Calculations on the (100) facet of ZnLiKTe<sub>2</sub> (C2/m, #12) (12.0-Å-thick slab) with LDA yield an ionization potential of 4.2 eV.

Calculations on Al<sub>4</sub>Co (I4/mmm, #139) with AM05 yield a density of states within about 0.4 eV of the Fermi level of 0.436 states/eV per atom.

With OFR2, we obtain for the (10-10) surface of Ga3Bi (P63/mmc) (11.4 Å film) (remark: doubtful: it includes the strain energy of another functional's geometry) a surface energy of 0.3 J/m².

With HSE06, we obtain for the (100) facet of HgCdOSe (Pca2<sub>1</sub>, #29) (16.7-Å-thick slab) an electron affinity of 5.0 eV.

With TASK, we obtain for a neutral Cd vacancy (next to 3 Se and 1 Te) in MgCd4Se2Te3 (Cm) (30-atom cell) (remark: doubtful: the moment doesn't fit the electron count, so bands are partly filled on this k-mesh) a net spin moment of the cell of 1.47 μB and a largest spin moment on one atom of 0.238 μB.

With PBEsol, we obtain for a Ga-on-Al substitution (Ga<sub>Al</sub>) in AlMnF<sub>5</sub> (Cmcm, #63) (1 out of 6) a substitution energy of 3.8 eV.

With HSE06, we obtain for Al substituting for Zn in CoPdZnO4 (Imma) (1 in 4) a net spin moment of the cell of 7 μB and a largest spin moment on one atom of 2.695 μB.

Calculations on the (010) surface of ZrCuGa (Pnma) (8.3 Å film) with GAM yield a density of states within about 0.2 eV of the Fermi level of 0.925 states/eV per atom.

Calculations on CuBaSbTe<sub>3</sub> (P2<sub>1</sub>/m, #11) with PBEsol yield an elastic Debye temperature of 186.6 K.

With HSE06, we obtain for a neutral H interstitial in Li2CaHfF8 (I-4) (24-atom cell) (remark: doubtful) a largest spin moment on one atom of 0.729 μB.

With r2SCAN, we obtain for the (100) facet of Au<sub>2</sub>Zr (I4/mmm, #139) (5.3-Å-thick slab) a mean distance to the nearest neighbour of 2.785 Å, a distance between the film's outermost nuclei of 3.491 Å and a shortest distance between two atoms of 2.773 Å.

Calculations on the (11-20) facet of Sn<sub>6</sub>Au<sub>3</sub>Pd (P3m1, #156) (9.0-Å-thick slab) with r2SCAN yield a work function of 4.5 eV.